{"compound": "B2InZr2", "space_group": "Cmmm, no. 65", "method": "r²SCAN", "real part of the dielectric function at 633 nm": 9.8, "Im(ε) at 633 nm": 24}
{"compound": "CaIn2Se4", "space_group": "Cmcm", "method": "r2SCAN+rVV10", "In 5s orbital occupancy per atom": 1.0, "occupied In 5s band center relative to the valence band maximum [eV]": -5.75, "In 5p orbital occupancy per atom": 1.6, "Se 4p orbital occupancy per atom": 4.8, "occupied Se 4p band center relative to the valence band maximum [eV]": -1.98}
{"compound": "Au2Ba3Ge2", "space_group": "Immm, no. 71", "method": "r²SCAN", "average volume per atom [A^3/atom]": 32}
{"compound": "Ir2Sb2ScV", "space_group": "Pmn21, no. 31", "method": "HSE06", "theoretical smallest direct band-gap energy Eg,dir [eV]": 1.39, "theoretical band gap with SOC [eV]": 0.84, "theoretical minimum direct band gap with spin-orbit coupling [eV]": 1.35}
{"compound": "Sn2Sr3", "space_group": "P43212, no. 96", "method": "r²SCAN", "ab-plane effective electron mass [mₑ]": 0.50, "electron mass parallel to the c-axis [mₑ]": 0.59}
{"compound": "YbOsF6", "space_group": "Fm-3m", "method": "r²SCAN", "maximum spin moment within an atomic sphere [μ_B]": 0.74}
{"compound": "LuY15O24", "space_group": "C2", "method": "r²SCAN", "energy separation between the two highest valence bands [eV]": 0.01}
{"compound": "Ca2N8Si5", "space_group": "P21, no. 4", "method": "r²SCAN", "Bader volume averaged over Ca sites [Å3]": 13.4, "Bader volume averaged over Si sites [Å3]": 3.2, "Bader volume averaged over N sites [Å3]": 16.7}
{"compound": "OPb2Zr6", "space_group": "P4/mnc, no. 128", "method": "r²SCAN", "DOS at EF with SOC [per eV per atom]": 0.56}
{"compound": "AlFe3Rh12", "space_group": "P4/mmm, no. 123", "method": "r²SCAN", "Fe 3d orbital occupancy per atom": 6.4, "occupied Fe 3d band centre relative to EF [eV]": -3.60, "Rh 4d orbital occupancy per atom": 8.3, "occupied Rh 4d band centre relative to EF [eV]": -2.82, "Al 3p orbital occupancy per atom": 2.1, "occupied Al 3p band centre relative to EF [eV]": -3.96}
{"compound": "HfPt7Si2", "space_group": "I4/mmm, no. 139", "method": "r²SCAN", "Hf 5d contribution to N(EF) in states per eV per Hf atom": 0.18, "Pt 5d contribution to N(EF) in states per eV per Pt atom": 0.15, "Si 3p contribution to N(EF) in states per eV per Si atom": 0.19}
{"compound": "CaOSb2Ti2", "space_group": "P4/mmm, no. 123", "method": "r²SCAN", "main component Vzz of the EFG tensor at O [×10²¹ V/m²]": -1.06, "EFG asymmetry parameter η at the O site": 0.10, "modulus of the oxygen nuclear quadrupole coupling e²Qq/h [MHz]": 0.654, "highest O NQR frequency [MHz]": 0.196}
{"compound": "Ag5Br4F", "space_group": "R3m, no. 160", "method": "r2SCAN+rVV10", "theoretical smallest direct band-gap energy Eg,dir [eV]": 0.43}
{"compound": "FeAl2I8", "space_group": "C2/m", "method": "r2SCAN+U+rVV10", "mh* along b [mₑ]": 1.8, "valence-band hole effective mass at an angle of 28° to c [mₑ]": 3.8, "hole mass 5° off [10−1] [mₑ]": 6.7}
{"compound": "Cl6CoPdRb2", "space_group": "R-3m, no. 166", "method": "r2SCAN+U", "average volume per atom [A^3/atom]": 24}
{"compound": "O12ThV4", "space_group": "I41/acd, no. 142", "method": "r2SCAN shifted to the HSE06 gap", "refractive index at 589 nm (E ⊥ c)": 2.11, "n (E ∥ c, λ = 589 nm)": 2.09}
{"compound": "As2AuBa4Bi2", "space_group": "C2/m, no. 12", "method": "r2SCAN+rVV10", "CIELAB lightness L*": 70, "colour parameter a*": -1, "yellowness (b*)": -3, "CIE 1976 a,b chroma": 3}
{"compound": "N4SmTbY2", "space_group": "P2/m, no. 10", "method": "r²SCAN", "energy separation between the two highest valence bands [eV]": 0.00}
{"compound": "C2NbSn2Ti3", "space_group": "P3m1, no. 156", "method": "r²SCAN", "average interband dielectric loss factor ε″ over the 800–2500 nm band": 30}
{"compound": "Li2ZrGeTe4", "space_group": "P2/m", "method": "r2SCAN+rVV10", "DOS at EF with SOC [per eV per atom]": 0.02}
{"compound": "KNaBeF4", "space_group": "P21/m", "method": "r²SCAN", "Bader volume averaged over K sites [Å3]": 18.4, "Bader volume averaged over Na sites [Å3]": 8.2, "Bader volume averaged over Be sites [Å3]": 1.3, "Bader volume averaged over F sites [Å3]": 15.4}
{"compound": "Ni6Cu5As", "space_group": "Immm", "method": "r²SCAN", "volume-normalized absorption cross section of a small nanosphere in water (400–700 nm) [μm²/μm³]": 20, "volume-normalized absorption cross section of a small nanosphere in water (700–1350 nm) [μm²/μm³]": 4.4}
{"compound": "La2US5", "space_group": "Pnma", "method": "r²SCAN", "average volume per atom [A^3/atom]": 24}
{"compound": "AsMgO6Sb", "space_group": "P-31c, no. 163", "method": "r²SCAN", "modulus of the antimony nuclear quadrupole coupling e²Qq/h [MHz]": 89.3, "highest Sb NQR frequency [MHz]": 26.8, "main component Vzz of the EFG tensor at As [×10²¹ V/m²]": 1.79, "EFG asymmetry parameter η at the As site": 0.00, "modulus of the arsenic nuclear quadrupole coupling e²Qq/h [MHz]": 13.5, "highest As NQR frequency [MHz]": 6.73}
{"compound": "Cl6Cs2CuHg", "space_group": "I4/mmm, no. 139", "method": "r2SCAN+U+rVV10", "Cs 5p orbital occupancy per atom": 6.0, "occupied Cs 5p band center relative to the valence band maximum [eV]": -6.46, "Cu 3d orbital occupancy per atom": 9.4, "occupied Cu 3d band center relative to the valence band maximum [eV]": -3.41, "Hg 5d orbital occupancy per atom": 9.9, "occupied Hg 5d band center relative to the valence band maximum [eV]": -5.94}
{"compound": "C11H24BrNO2", "space_group": "P-1, no. 2", "method": "r2SCAN+rVV10", "B/G ratio": 2.38, "longitudinal sound velocity vL [km s⁻¹]": 3.59, "transverse sound velocity [km s⁻¹]": 1.86, "average acoustic velocity [km s⁻¹]": 2.08, "Debye temperature θD [K]": 304, "minimum lattice thermal conductivity κ_min [W/(m K)]": 0.98}
{"compound": "C4CrSc3", "space_group": "Immm, no. 71", "method": "r²SCAN", "shear modulus μ [GPa]": 135, "Young's modulus of elasticity [GPa]": 321, "ν": 0.19, "crystallographic density Dx [g/cm^3]": 4.22, "bulk modulus of elasticity [GPa]": 172, "elastic anisotropy index Aᵁ": 0.09}
{"compound": "AmCs4O4", "space_group": "C2/m, no. 12", "method": "HSE06", "theoretical energy band gap [eV]": 1.9}
{"compound": "O8P2TaTl", "space_group": "C2/m, no. 12", "method": "r²SCAN", "CBM effective mass [mₑ]": 1.60}
{"compound": "β-calcium chromite", "method": "r2SCAN+U", "magnetic moment [μB/atom]": 0.0}
{"compound": "C2H2N10Rb2", "space_group": "P21/c, no. 14", "method": "r2SCAN+rVV10", "Rb 4p orbital occupancy per atom": 6.0, "occupied Rb 4p band center relative to the valence band maximum [eV]": -9.19, "C 2p orbital occupancy per atom": 2.1, "occupied C 2p band center relative to the valence band maximum [eV]": -5.96, "N 2p orbital occupancy per atom": 3.4, "occupied N 2p band center relative to the valence band maximum [eV]": -4.03}
{"compound": "Ir2GeSb", "space_group": "Pmc21", "method": "r²SCAN", "Ir 5d contribution to N(EF) in states per eV per Ir atom": 0.16, "Ge 4s contribution to N(EF) in states per eV per Ge atom": 0.020, "Ge 4p contribution to N(EF) in states per eV per Ge atom": 0.10, "Sb 5s contribution to N(EF) in states per eV per Sb atom": 0.021, "Sb 5p contribution to N(EF) in states per eV per Sb atom": 0.084}